{"compound": "ZnSiN2", "space_group": "R3m", "system": "+1.5% equibiaxial strain in (0001), other strain components zero", "method": "PBE", "remark": "without LO-TO splitting", "ω_max(Γ) [cm^-1]": 963}
{"compound": "SnMoSe4", "space_group": "P-6m2", "system": "-3% biaxial strain in the (0001) plane, other dimensions held", "method": "rev-vdW-DF2", "N(E) within ~0.2 eV of E_F [states/eV per atom]": 0.413, "energy relative to the unstrained structure [meV/atom]": 19.66, "average in-plane normal stress (+ tensile, − compressive) [GPa]": -4.498}
{"compound": "ordered W0.25Mo0.75", "space_group": "Cmmm", "system": "uniaxial strain ∥ [010]: -4.5%, transverse dimensions constant", "method": "r2SCAN", "remark": "without LO-TO splitting", "ω_max(Γ) [cm^-1]": 287}
{"compound": "TiMoNi4", "space_group": "F-43m", "method": "PBEsol", "spin polarization near the Fermi level [%]": -0.46, "largest single-site spin moment (m_max) [Bohr magnetons]": 0.556}
{"compound": "ZrRuN2", "space_group": "R-3m", "method": "r2SCAN", "theoretical density [g/cc]": 8.594, "mean distance to the closest neighbouring atom [Å]": 2.199, "unit cell dimension a [Å]": 3.307, "c-axis lattice parameter [Å]": 13.48, "average distance from the Ru site to its 6 nearest neighbors [Å]": 2.181}
{"compound": "ZrNbCN", "space_group": "P4/mmm", "method": "MACE-MPA-0 (machine-learned potential)", "elastic tensor component C44 [GPa]": 105.0, "VRH Poisson's ratio": 0.286, "longitudinal sound velocity v_l (polycrystalline) [km/s]": 8.052, "polycrystalline transverse sound velocity [km/s]": 4.405, "Debye temperature from elastic constants [K]": 643.0}
{"compound": "Co3Ge2", "space_group": "P-6m2", "system": "-0.75% uniaxial strain along [0001]", "method": "LDA", "N(E) within ~0.2 eV of E_F [states/eV per atom]": 1.029, "spin polarization near the Fermi level [%]": -31.93, "largest single-site spin moment (m_max) [Bohr magnetons]": 0.634}
{"compound": "YMn4C4", "space_group": "P42/nmc", "method": "PBE", "volume [A^3/atom]": 9.3}
{"compound": "WFePtNi", "space_group": "P4mm", "method": "LAK", "magnetic moment per atom [μB/atom]": 1.04}
{"compound": "CoCu2Al6", "space_group": "I4/mmm", "system": "pressure: 3 GPa", "method": "MS2", "N(E) within ~0.2 eV of E_F [states/eV per atom]": 0.409}
{"compound": "Ni6BSi2", "space_group": "P-62m", "system": "uniaxial strain ε = -1.6% along [0001]", "method": "PBEsol", "strain averaged over the two transverse directions [%]": 0.628}
{"compound": "Ga2AlP2Sb", "space_group": "I-4m2", "method": "PBE", "computed band gap [eV]": 0.44}